First-principles data

- Ge4S3Se5 (space group C2), (100) surface, 5.1 Å film: PBEsol electron affinity χ 4.37 eV
- cubic In4 S3 Se1 (space group No. 221): PBEsol average volume per atom 22.6 Å^3/atom
- monoclinic Ag1 Al5 Cu4 (space group No. 8), (010) surface plane, 8.2 Å film: PBEsol mean nearest-neighbour (NN) spacing 2.483 angstrom, distance between the top and bottom atomic planes of the slab 6.380 angstrom, closest atom–atom distance 2.398 angstrom
- rhombohedral Al1 Cu1 (space group No. 166), Al-site Zn, 1 in 16: PBEsol a 2.742 angstrom, unit cell dimension c 12.22 angstrom, average distance from the dopant site to its 12 nearest neighbors 2.658 angstrom, change in average atomic volume -0.449 %
- rhombohedral Al1 Ga1 P1 Sb1 (space group No. 160): TPSS average DOS within approximately ±0.4 eV of the Fermi level 0.078 states/eV per atom
- trigonal As5 Ga6 P1 (space group No. 156), Ga-site Si (site 3 of 6), 1 in 18: LDA a 3.951 angstrom, unit cell dimension c 19.27 angstrom, average distance from the dopant site to its 4 nearest neighbors 2.349 angstrom, change in average atomic volume 0.234 %
- niccolite (NiAs), (10-10) surface plane, 12.6 Å film: PBE electron work function 4.86 eV
- tetragonal H1 Li1 O1 (space group No. 129), atomically thin sheet, 1 layer: r2SCAN+D3(BJ) energy of cleavage 0.42 J/m2
- triclinic Cd2 Mg1 Te4 Zn1 (space group No. 1), neutral Cd antisite on the Mg site, 32-atom cell: PBE mean outward displacement of first-shell atoms from the defect site 0.041 angstrom, largest atomic shift in the host crystal 0.049 angstrom
- rhombohedral Al1 Ga1 O6 Y2 (space group No. 146): LDA electron effective mass m* 0.59 m_0
- trigonal Au1 Cu3 Sn4 (space group No. 164), (10-10) surface plane, 7.2 Å film: r2SCAN electron work function 4.33 eV
- orthorhombic Ge1 Se2 Sn1 (space group No. 31): rVV10 theoretical E_gap 0.51 eV
- Mo2TeSSe2, sheet: LDA (remark: doubtful: it includes the strain energy of another functional's geometry) E_mix (reference: MoSSe and MoTeSe sheets of the same type) -0.691 meV atom⁻¹
- tetragonal C1 Si5 (space group No. 119): LAK theoretical E_gap 0.00 eV
- orthorhombic Cu2 O3 Sr1 (space group No. 65), (100) surface plane, 7.8 Å film: r2SCAN (remark: doubtful: it includes the strain energy of another functional's geometry) surface energy γ 0.96 J/m2
- Si3Ge5 (space group Cm): PBEsol ΔHf 0.08 eV per atom
- α-quartz SiO2 (space group No. 154): MACE-MPA-0 (machine-learned potential) ΔHf -2.97 eV per atom; vs measured: formation enthalpy = -910.9 kJ/mol (low quartz (α-quartz), 298 K)
- SnBiSbTe4 (space group C2/m): vdW-DF2 (remark: doubtful: the gap is so narrow that the bands may be inverted) electron effective mass m* 0.11 m_0
- CdAlGaSe4 (space group I-4): PET-OMAD-S+D3(BJ) (machine-learned potential) c44 32.17 GPa, maximum zone-centre vibrational frequency of the computational cell 369.3 cm-1, ΔH_mix relative to CdGa2Se4 (I-4) and CdAl2Se4 (I-4) -1.252 meV atom⁻¹, VRH Poisson's ratio 0.279, polycrystalline longitudinal sound velocity 3.669 km/s, speed of sound (shear waves, polycrystal) 2.033 km/s
- trigonal C3 Hf2 Zr1 (space group No. 164), (10-10) surface plane, 11.4 Å film: PBE surface energy γ 3.84 J/m2
- Cd1 S1, slab model of the (11-20) surface, about 8 Å thick: PBEsol valence band maximum below the vacuum level 6.12 eV
- 3R-MoSe2 (space group R3m), sheet, 5 layers: PBE+D3(BJ) (remark: doubtful) electron affinity χ 3.96 eV
- Ga2 O3, slab model of the (100) surface, about 12 Å thick, with Al for the outermost Ga: HSE06@PBE theoretical E_gap 4.56 eV
- hexagonal Br1 P1 V1 (space group No. 186), Br-site Cl, 1 in 8: r2SCAN+rVV10 total magnetic moment per cell 5.444 Bohr magnetons, largest atomic spin magnetic moment 0.605 Bohr magnetons